Calculations on HfZrN [Pmn21] with PET-OMAD-S (machine-learned potential) (remark: doubtful: the cell is unstable against strain in DFT) yield a Hill shear modulus of 88.73 GPa and an aggregate Young's modulus Y (VRH) of 227.9 GPa.